Calculated properties

TiN(100) (clean surface), MoCl5 adsorbed on a full inhibitor layer of p-toluidine (bound by toluidine → C7H8N* + ½ H2; 5.6 per nm²), less one molecule per cell,, 1.78 nm² cell, gas at 10 Pa by transition-state theory on rev-vdW-DF2//r2SCAN+rVV10 (remark: not checked against measurements; each molecule is taken to wait as the bound ion; the adsorbed precursor is ionized, so this holds only at about one per cell; with estimated vibrations) -> log10 of the equilibrium fractional coverage by the intact molecule, ignoring reactions (400 °C) -5.6
amorphous HfO2 film surface with an areal OH density of 6.7/nm², reaction Hf(NMe2)4 → HfC8H24N4(H)* (in which the surface's O-H bond parts, with what it took from the surface in brackets; Hf(NMe2)4 = tetrakis(dimethylamido)hafnium) at a full inhibitor layer of 1-hexyne (bound by BuCCH + OH* → C6H9* + H2O; 5.0 per nm²), 1.19 nm² cell by rev-vdW-DF2//r2SCAN+rVV10 (remark: not checked against measurements; a product has no bond to the surface, and might desorb; one patch of a glass that a learned potential made; the inhibitors move aside, over an unknown barrier) -> reaction energy (from the separated reactants to the adsorbed products) 2.15 eV
bare Ru(0001), bis(cyclopentadienyl)cobalt adsorbed on a full inhibitor layer of acetic acid (bound by AcOH → C2H3O2* + ½ H2; 7.6 per nm²), less one molecule per cell,, 1.57 nm² cell by r2SCAN+rVV10 -> shortest distance from the molecule's H to an inhibitor's H 2.08 Å, height of the precursor's Co above the undisturbed layer's top heavy atom 2.9 Å, net Bader charge of the adsorbed molecule 0.09 e
bare W(110), MoOF4 adsorbed on a full inhibitor layer of butanethiol (bound by BuSH → C4H9S* + ½ H2; 6.1 per nm²), less one molecule per cell,, 1.48 nm² cell by transition-state theory on rev-vdW-DF2//r2SCAN+rVV10 (remark: not checked against measurements; it binds more strongly between the inhibitors; the adsorbed precursor is ionized, so this holds only at about one per cell; the reference layer relaxed to a lower form; with estimated vibrations) -> Arrhenius activation energy of molecular desorption (400 °C) 1.27 eV, log10 of the rate constant of molecular desorption in s⁻¹ (250 °C) 3.7, log10 of the rate constant of molecular desorption in s⁻¹ (400 °C) 6.4, log10 of the rate constant of molecular desorption in s⁻¹ (550 °C) 8.1